Calculated properties

crystal, symmetry, case, functional, result
ordered Ba0.5Ca0.5ReH9, P-3m1, uniaxial strain ∥ [0001]: +1.2%, DFT-PBE, "hole conductivity effective mass (directional harmonic mean) 0.670 m_e; total energy per atom referenced to zero strain 0.103 meV per atom; σ (uniaxial, tension positive) 0.796 GPa"
Sn2SSe3, P3m1, at 3 GPa, PBE+D3(BJ), calculated bandgap energy 0.23 eV